Within RPBE//rev-vdW-DF2, the reaction Ru(dmbd)(CO)3* → Ru(CH3C(CH2)C(CH2)CH2)(CO)3* + H* on Ru(10-15) precovered with 11.8 H per nm² (1.69 nm² cell, dmbd: 2,3-dimethylbutadiene) is found to have an energy of the transition state relative to the gas-phase reactant of 2.38 eV. Within optB88-vdW//rev-vdW-DF2, the dissociation of adsorbed HCOOH into adsorbed COOH and H on PF₃-precovered Rh(111) (3.0 PF₃ per nm²) (1.01 nm² cell) (remark: the same calculation in rev-vdW-DF2 missed its lab check on clean surfaces' barriers; any barrier to entering the layer is left out) is found to have an energy of the transition state relative to the gas-phase reactant of -0.42 eV. the elementary step Mo((CH₃)₃CN)2(N(CH₃)₂)2(ads) → Mo((CH₃)₃CN)2(CH₃NCH₂)(N(CH₃)₂)(ads) + H(ads) on CH₃-precovered Mo(110) (5.7 CH₃ nm⁻²) (1.75 nm² cell) was studied in RPBE//rev-vdW-DF2 (remark: getting through the layer probably has a higher barrier), where its energy of the transition state relative to the gas-phase reactant equals 5.44 eV. the reaction Ir(EtCp)(cod)* → Ir(cyclo[C(CHCH3)CHCHCHCH])(cod)* + H* on Ir(211) precovered with 1.1 (EtCp) per nm² (1.82 nm² cell, cod: 1,5-cyclooctadiene) was studied in rev-vdW-DF2 (remark: this method missed its lab check on clean surfaces' barriers; the layer rearranges into a higher form than its reference, and a lower one may exist; the search may have missed a lower arrangement of the layer; any barrier to entering the layer is left out), where its energy of the transition state relative to the gas-phase reactant equals -2.94 eV. the reaction Si2Cl6* → 2 SiCl3* on Si-terminated CoSi2(111) precovered with 2.7 Me-amd per nm² (1.49 nm² cell, Me-amd: N,N'-dimethylacetamidinate) was studied in RPBE//rev-vdW-DF2 (remark: the layer has a lower arrangement that the search missed; the barrier may be too low, as DFT didn't follow the whole path), where its energy of the transition state relative to the gas-phase reactant equals 1.69 eV. Within RPBE//rev-vdW-DF2, the reaction HCl* → Cl* + H* on Ru/Si-terminated CsCl-type RuSi(110) precovered with 8.2 Cl per nm² (0.97 nm² cell) (remark: the layer has a lower arrangement that the search missed; the surface itself rearranges; the layer rearranges into a higher form than its reference, and a lower one may exist; the search may have missed a lower arrangement of the layer) is found to have an energy of the transition state relative to the gas-phase reactant of 1.17 eV. Within rev-vdW-DF2, SiHCl₃(ads) → SiCl₃(ads) + H(ads) on MoSi₂(112) (tetragonal, Si termination, Cl precoverage 8.1 nm⁻²) (1.24 nm² cell) (remark: this method missed its lab check on clean surfaces' barriers; the layer has a lower arrangement that the search missed; the surface itself rearranges; the layer rearranges into a higher form than its reference, and a lower one may exist; may include a further rebuilding of the surface) is found to have an energy of the transition state relative to the gas-phase reactant of 1.91 eV. the elementary step Si₃H₈* → SiH₃SiH₂* + SiH₃* on the Si-terminated C54-TiSi₂(111) slab bearing 5.9 I per nm² (1.36 nm² cell) was studied in RPBE//rev-vdW-DF2 (remark: the layer has a lower arrangement that the search missed; the layer rearranges into a higher form than its reference, and a lower one may exist), where its energy of the transition state relative to the gas-phase reactant equals 2.43 eV.